Calculated properties

| formula | case | theory | remark | mean energy of the lowest majority-spin W d level in the conduction band (above the valence band edge) [eV] | bottom of the lowest majority-spin W d level in the conduction band (above the valence band edge) [eV] | top of the lowest majority-spin W d level in the conduction band (above the valence band edge) [eV] | filling of the lowest majority-spin W d level in the conduction band [%] | share on W of the lowest majority-spin W d level in the conduction band [%] |
|---|---|---|---|---|---|---|---|---|
| W_Sn-doped Zn2SnO4 (P4122) at 6.25% Sn-site occupancy, 7.7×10²⁰ cm⁻³ | non-SOC calculation, ordered array of neutral impurities, host at its undoped r2SCAN lattice constants | TASK on r2SCAN geometries | not checked against measurements; dopant states pin the Fermi level, so the carrier count is an estimate | 3.49 | 3.43 | 3.51 | 52 | 67 |